Calculated properties

At the r²SCAN level, a (11-20)-oriented Zn₄CdTe₅ surface in P3m1, trigonal shows an ionization potential of 5.5 eV. At the r²SCAN level, a (10-10)-oriented zinc gallate surface in R-3, rhombohedral shows an ionization potential of 6.7 eV. At the r2SCAN+rVV10 level, a (0001)-oriented magnesium indium telluride surface in R-3m, rhombohedral shows an ionization potential of 5.0 eV. At the r2SCAN+rVV10 level, the (0001) surface of BiGaTeO6 in P312 shows an ionization potential of 5.5 eV. At the r²SCAN level, a (110)-oriented Bi₃SbO₇ surface in P-1, triclinic shows an ionization potential of 5.0 eV. At the r2SCAN+rVV10 level, a (11-1)-oriented Al₂Si₂O₇ surface in C2/c, monoclinic shows an ionization potential of 8.3 eV. According to r2SCAN+rVV10, the (01-1) surface of NbBrCl4 in P-1 has an ionization potential of 7.6 eV. According to r2SCAN+rVV10, a (100)-oriented BiInLi₂ surface in Fm-3m, cubic has an ionization potential of 3.2 eV. According to r²SCAN, the (100) surface of CaAs2P in P-1 has an ionization potential of 3.4 eV. According to r2SCAN+rVV10, a (10-2)-oriented CuYTeSe surface in P2₁/c, monoclinic has an ionization potential of 4.9 eV. According to r²SCAN, the (101) surface of Zn2SnS4 in I-42m has an ionization potential of 6.6 eV. At the r²SCAN level, a (100)-oriented cubic zirconium diphosphate surface in Pa-3, cubic shows an ionization potential of 8.6 eV. At the r²SCAN level, the (0001) surface of MgMnO3 in R-3 shows an ionization potential of 5.6 eV. At the r2SCAN+U level, a (121)-oriented perovskite calcium manganate surface in Pnma, orthorhombic shows an ionization potential of 6.6 eV. According to r²SCAN, a (131)-oriented ZnCa₅O₆ surface in C2/m, monoclinic has an ionization potential of 4.3 eV. At the r²SCAN level, a (111)-oriented Ni₃Cu₂Li₅O₁₀ surface in P-1, triclinic shows an ionization potential of 5.3 eV. According to r²SCAN, a (0001)-oriented lithium lead iodide surface in R-3, rhombohedral has an ionization potential of 6.7 eV. At the r²SCAN level, the (10-14) surface of MgZrN2 in R-3m shows an ionization potential of 4.2 eV. According to r²SCAN, the (001) surface of Ruddlesden-Popper Ba2ZrO4 in I4/mmm has an ionization potential of 3.9 eV. According to r2SCAN+U+rVV10, a (10-1)-oriented α-copper iodate surface has an ionization potential of 7.2 eV. At the r²SCAN level, a (210)-oriented BiSrLi surface in Pnma, orthorhombic shows an ionization potential of 3.9 eV. According to r²SCAN, a (11-1)-oriented RuGaO₄ surface in P2/c, monoclinic has an ionization potential of 6.5 eV. At the r²SCAN level, a (0001)-oriented Ge₂Sb₂S₅ surface in P-3m1, trigonal shows an ionization potential of 6.1 eV. According to r²SCAN, a (110)-oriented Al₂MgSiN₄ surface in Pmn2₁, orthorhombic has an ionization potential of 5.1 eV. According to r²SCAN, a (01-12)-oriented delafossite AgLuO₂ surface has an ionization potential of 5.3 eV. According to r²SCAN, a (001)-oriented TaCu₂AgSe₄ surface in P-42m, tetragonal has an ionization potential of 4.5 eV. At the r²SCAN level, a (0001)-oriented ZrCe₂O₆ surface in P-3m1, trigonal shows an ionization potential of 6.5 eV. According to r2SCAN+rVV10, a (102)-oriented Cd₄TeSe₂S surface in I-42m, tetragonal has an ionization potential of 5.9 eV. At the r2SCAN+D4 level, a (010)-oriented silicon monotelluride surface in Cmc2₁, orthorhombic shows an ionization potential of 4.7 eV. According to r2SCAN+rVV10, a (110)-oriented Cd₂TeSe surface in I-42d, tetragonal has an ionization potential of 5.8 eV. Experimentally, ZnS (phase not stated) has an ionisation energy of 7.5 eV. At the r²SCAN level, a (11-20)-oriented wurtzite zinc(II) sulfide surface in P6₃mc, hexagonal shows an ionization potential of 6.4 eV. At the r²SCAN level, a (001)-oriented HfCa₂O₄ surface in Pbca, orthorhombic shows an ionization potential of 4.8 eV.